elementary step C2H5* + * → C2H4* + H* on θ-CuAl2(001) with Al termination / harmonic transition-state theory on r²SCAN+rVV10//rev-vdW-DF2 (remark: the same calculation in rev-vdW-DF2 missed its lab check on barriers) / 200 °C forward rate constant, log10(k/s⁻¹) -0.6 / 300 °C forward rate constant, log10(k/s⁻¹) 1.8 / 400 °C forward rate constant, log10(k/s⁻¹) 3.4 / 300 °C reverse rate constant per site at unit coverages, log10(k/s⁻¹) 2.4
Al(NMe2)3 adsorbed on TiN(111), with a full layer of NH in the places of the next N, coverage 1.08 per nm², intact / r²SCAN+rVV10 (remark: not checked against measurements; an idealized termination; counts from the monomer, though the vapour can be largely dimers) / E_ad (negative values indicate attraction to the surface) -1.15 eV
the gas-phase dissociative ionization e⁻ + HfCl4(PMe3) → HfCl3(PMe3)⁺ + Cl + 2 e⁻ / r²SCAN-D4//ωB97X-D3(BJ) (remark: not checked against measurements) / 0 K thermochemical threshold energy 10.55 eV
aqueous cleavage of the B-O bond of B(OH)2-OSi(OH)3 (a cluster model of borosilicate glass) by acetic acid, 3 further explicit waters, etchant at 1 mol/L, associative path / PBE0-D3(BJ)/SMD//B3LYP-D4 (remark: this method missed its lab check; in ωB97M-V/SMD it lies below a neighboring minimum, so is no barrier from that side) / relative Gibbs energy of TS2 (hydrogen transfer, 25 °C, separated reactants as zero) 49.0 kJ/mol
vacant O site near the interface of SiO2 on 4H-SiC (0001) and (000-1), 0.9 Å into the amorphous SiO2 from interface 1, the Si face, (0001), of 4H-SiC against SiO2 / HISS (remark: one site in one model; the same calculation in HSE06 missed its lab check) / E_t − E_v (+2/0), 4H-SiC 0.67 eV
Co on W's site in free-standing monolayer 2H-WS2 / HSE (remark: a hybrid suits the metal reservoir poorly; a lower bound, as the guest's own compounds aren't counted; not checked against measurements) / E_f(q = 0), W-rich, μ_Co = μ(hcp Co) 4.09 eV / E_f(q = 0), S-rich, μ_Co = μ(hcp Co) 1.34 eV
β-Ga2O3 (C2/m) with Ge on 2.5% of the Ga sites (9.5×10²⁰ cm⁻³), periodic array of neutral dopants, site beside 4 O, at the undoped r2SCAN lattice, site symmetry m, no spin-orbit coupling / HSE06 on r²SCAN geometries (remark: not checked against measurements; another form is close in energy, and other methods may prefer it) / ΔE_VBM (doped minus undoped, host cores aligned) -0.031 eV / unfolded weight at the valence band edge E_v 97 % / Ge contribution to the valence band maximum 0.0 % / change in CBM energy due to doping, with the host atom cores as reference -0.199 eV / fraction of spectral weight preserved at the conduction band edge 99 % / Ge character of the CBM 2.4 %
PbO + F⁺ + 2e⁻ channel in the electron ionization of gas-phase PbOF / r²SCAN-D4//ωB97X-D3(BJ) (remark: not checked against measurements) / 0 K thermochemical threshold energy 20.50 eV
reaction Ru(cymene)(chd)(g) + 16 (CH3)2NNH2(g) → Ru(s) + 16 CH3NCH2(g) + 16 HCN(g) + 27 H2(g), chd: 1,3-cyclohexadiene, cymene: p-cymene / rev-vdW-DF2 (remark: this method missed its lab check, putting depositions too far uphill) / electronic reaction energy ΔE_r 30.93 eV / Gibbs free energy of reaction at 200 °C and 1 bar partial pressure of each gas -6.29 eV / Gibbs free energy of reaction at 300 °C and 1 bar partial pressure of each gas -12.40 eV / Gibbs free energy of reaction at 400 °C and 1 bar partial pressure of each gas -18.60 eV
wurtzite AlN (P63mc), Ga on Al's site, neutral, 1e20 defects/cm³ / HSE06 (partly with r²SCAN force constants) + T-matrix and Boltzmann transport (remark: the same calculation in r2SCAN missed its lab check) / 300 K lattice thermal conductivity k_⊥c 185 W m⁻¹ K⁻¹ / c-axis lattice thermal conductivity κ_L at room temperature 181 W m⁻¹ K⁻¹
TiN(111), with a full layer of O in the places of the next N, and H on one O in three versus amorphous SiO2 with 4.1 OH per nm², initial uptake of MoCl5 after the inhibitor butylphosphonic acid (100 Pa; a layer with a one-molecule gap in each cell wherever it stays), precursor at 10 Pa / transition-state theory on optB88-vdW//r²SCAN+rVV10 (no better than guessing on published processes) (remark: r2SCAN+rVV10 missed its lab check on sticking probabilities; first steps on ideal surfaces, not a film's selectivity; one patch of a glass that a learned potential made; the slab has a lower form; this approach missed its lab check on selectivity; uptake on oxidised TiN is rough) / orders of magnitude in uptake-rate ratio, oxidized TiN over SiO2, at 250 °C 0.0 / orders of magnitude in uptake-rate ratio, oxidized TiN over SiO2, at 400 °C 0.0 / orders of magnitude in uptake-rate ratio, oxidized TiN over SiO2, at 550 °C 0.0
low-density a-InGaZnO4 model with ρ = 5.53 g·cm⁻³, O atom (neighbours Ga at 1.86 Å (which has 4 O), Ga at 1.89 Å (3 O), Zn at 2.11 Å (3 O), Zn at 2.11 Å (4 O); 3.13 Å from the defect) at an O vacancy holding one H (charge -1; as H on metal; the missing O was bonded to 3 In and 1 Ga; nearest metals Ga at 1.9 Å, In at 2.6 Å, In at 2.7 Å, In at 3.1 Å and Ga at 3.2 Å) / r²SCAN (remark: such values missed their lab check; a learned potential made the glass; metals trap two of the electrons, and in HSE06 such forms are almost never as stable as charge +1; includes a lasting rearrangement of the glass) / C_Q (e²qQ/h) of ¹⁷O 3.87 MHz / asymmetry parameter η of the electric field gradient tensor 0.60
silanol-terminated SiO2 (α-cristobalite, (101) face) with 4.9 single ≡Si–OH sites per nm², C atom (in C3H7AlO; bonded to 3 H and C; one of 2 alike) of the adsorbed product of the step O-AlMe(OiPr)* + H → O-Al(OiPr)* + CH4 (earlier: AlMe2(OiPr) monomer binds at O-H and loses Me as CH4), coverage 0.61 per nm² / r²SCAN+rVV10 (remark: the product may have lower forms) / d_C-H 1.09 Å / r(C-C) 1.52 Å / Δz above the uppermost heavy atom of the adsorbate-free surface 1.4 Å
wurtzite gallium nitride (P6_3mc, hexagonal), pair made of a boron-for-gallium substitution and the nitrogen self-interstitial (B(Ga)–N(i)), charge +2, spin 1/2, about Cs symmetry / PBEsol on HSE06 geometries / N↑ − N↓ summed over all B atoms 0.00 electrons / N↑ − N↓ summed over all Ga atoms 0.12 electrons / N↑ − N↓ summed over all N atoms 0.89 electrons
amorphous In-Ga-Zn oxide (In:Ga:Zn = 5:1:6), Ga atom (bonded to 4 O at 1.79 to 1.89 Å), defect-free, quenched sample 3 / LAK on r²SCAN geometries (remark: such values missed their lab check; a learned potential made the glass) / quadrupole interaction constant C_Q of the ⁷¹Ga nucleus 31.1 MHz
4H-SiC (P63mc), interstitial N next to interstitial O, 4H polytype, charge +2, spin 1/2, about Cs symmetry, nucleus: Si with 4 C at 1.85 to 1.90 Å, 2.77 Å from the atom with the most spin, mean of 2 alike / DD-PBE0 on HSE06 geometries / site spin magnetisation (Voronoi-cell integration) 0.036 electrons
dissociation step *CCCC → *CCC + *C on the Al-terminated (110) facet of Al3Ti / optB88-vdW//rev-vdW-DF2 (remark: not checked against measurements) / reaction energy for separately adsorbed reactants and products -0.69 eV
Ge2NiY (Cmcm, orthorhombic), r2SCAN structure, axes a < c < b / LAK / Sharvin conductance per unit area through the (111) plane 0.533 ×10¹⁵ S/m²
otherwise hydrogen-covered silicon (001)-(2×1) surface with a germanium top layer, reaction PHC(CH3)3* → PH2* + CH2C(CH3)2(g) (β-hydride elimination; the group's β H atom goes to the P atom that bore the alkyl) at the two atoms of one dimer (Ge-PHC(CH3)3 and Ge-H), 2.36 nm² cell / transition-state theory on rev-vdW-DF2//r²SCAN+rVV10 (remark: not checked against measurements; a lower path may exist) / log k (base 10, s⁻¹), 400 °C -2.8 / log k (base 10, s⁻¹), 600 °C 1.2 / log k (base 10, s⁻¹), 800 °C 3.7 / log k (base 10, s⁻¹), 1000 °C 5.4
zinc-blende gallium antimonide (F-43m, cubic), silicon-for-antimony substitution (SiSb) / DD-RSH-CAM (remark: this method missed its lab check) / maximum stable charge state, q_max 0.00 e / lower limit of the stable charge states -1 e
Al0.67Sc0.33N (wurtzite), Lu content 4.17% of cation sites, stress-free, one quasi-random Al30Sc16Lu2N48 cell, uniform polarization reversal through the layered hexagonal structure / GGA-PBEsol (remark: the same calculation in r2SCAN+rVV10 missed its lab check; real films switch at far lower fields) / homogeneous-switching coercive field from the path's steepest slope, forward 8.1 MV/cm / E_c (intrinsic, max. path slope, backward) 8.5 MV/cm
gas-phase dissociative ionization e⁻ + SnMe2(NH2) → SnMe(NH2)⁺ + CH3 + 2 e⁻ / ωB97M-V//ωB97X-D3(BJ) (remark: not checked against measurements) / 0 K thermochemical threshold energy 9.24 eV
niobium tin carbide MAX phase / LAK (remark: not checked against measurements) / (ρ₀λ)_a, constant mean free path 9.92 ×10⁻¹⁶ Ω m² / (ρ₀λ)_c, constant mean free path 18.6 ×10⁻¹⁶ Ω m² / orientation-averaged ρ₀λ figure of merit in the constant-mean-free-path approximation 11.8 ×10⁻¹⁶ Ω m²
AlN (wurtzite), Ca content 8.33% and Zr content 8.33% of cation sites, (0001) film at +1% biaxial strain, one quasi-random Al40Ca4Zr4N48 cell / r²SCAN+rVV10 / effective coordination number around Al 3.9 / average bond length of Al 1.910 Å / effective coordination number around Ca 4.0 / average bond length of Ca 2.264 Å / effective coordination number around Zr 4.1 / average bond length of Zr 2.078 Å